DFT results

## InS (C2/m)
MACE-MPA-0+D3(BJ) (machine-learned potential) results
Hill shear modulus: 23.52 GPa
polycrystalline Young's modulus (Hill): 58.55 GPa
Poisson's ratio (Hill): 0.245

## chalcopyrite silver gallium telluride, Mo dopant on an Ag site (Mo_Ag), 1-in-8 replacement
SevenNet-0 (machine-learned potential) results
energy of substitution: 1.77 eV

## CdSb6S8I4 (P-1, triclinic), neutral Cd-on-I antisite defect (Cd_I) (3-fold site), cell size N_atoms = 38
r²SCAN results
average nearest-neighbor outward relaxation at the defect site: -0.179 Å
largest host-atom relaxation distance: 0.533 Å

## K2RuBr6 (C2/m, monoclinic), (0 0 1) facet, 11.8 Å slab
r2SCAN+D3(BJ) results
EA: 5.41 eV